First-principles data

compound & space group & case & method & remark & result \\
\hline
Cd$_5$Se$_4$Te & P3m1, trigonal & holes & HSE06 + spin-orbit coupling & - & maximum S²σ/τ at room temperature 1.5 ×10¹⁰ W/(m K² s); maximum S²σ/τ at 600 K 3.6 ×10¹⁰ W/(m K² s); maximum S²σ/τ at 900 K 5.9 ×10¹⁰ W/(m K² s) \\
orthorhombic Sr2Si & Pnma & electrons & r2SCAN + spin-orbit coupling & The undoped crystal's own electrons and holes change the coefficient by 10 μV/K or more up to 10¹⁹ per cm³ at 900 K, and the second set's often at heavier doping and lower temperature too. Those values hang on the gap, and on giving electrons and holes the same relaxation time. r2SCAN usually makes a gap too narrow & maximum power factor divided by relaxation time at 600 K with a Seebeck coefficient magnitude of at least 100 μV/K 9.5 ×10¹⁰ W/(m K² s) \\
Al$_4$Ga$_2$O$_9$ & P-3c1, trigonal & holes & HSE06 + spin-orbit coupling & - & maximum S²σ/τ at 900 K 38 ×10¹⁰ W/(m K² s) \\
CuMg2AlSe4 & I-42m & holes & HSE06 + spin-orbit coupling & - & maximum S²σ/τ at room temperature 11 ×10¹⁰ W/(m K² s); maximum S²σ/τ at 600 K 27 ×10¹⁰ W/(m K² s); maximum S²σ/τ at 900 K 37 ×10¹⁰ W/(m K² s) \\